A Zn atom (bonded to 5 O; 3.84 Å from the defect) at an O vacancy (charge 0; the missing O was bonded to 1 In and 3 Zn; nearest metals Zn at 1.8 Å, Zn at 1.8 Å, Zn at 1.8 Å, In at 2.2 Å and Zn at 3.1 Å) in In-Zn-O in the amorphous phase (In:Zn at. ratio 1:3) was studied in HSE06 on r²SCAN geometries (remark: such values missed their lab check; a learned potential made the glass; includes a lasting rearrangement of the glass), where its ⁶⁷Zn NMR quadrupolar coupling parameter C_Q equals 19.8 MHz.

A Zn atom (bonded to 5 O; to 6 O without the defect; 2.28 Å from the defect) at interstitial H (charge -1; as a hydroxyl; nearest metals Zn at 2.2 Å, Zn at 2.3 Å, In at 2.5 Å, In at 2.6 Å and In at 2.7 Å) in amorphous InGaZnO4 (cooled at 270 K/ps) was studied in LAK on r²SCAN geometries (remark: such values missed their lab check; a learned potential made the glass; metals trap two of the electrons, and in HSE06 such forms are almost never as stable as charge +1; includes a lasting rearrangement of the glass), where its ⁶⁷Zn NMR quadrupolar coupling parameter C_Q equals -18.4 MHz.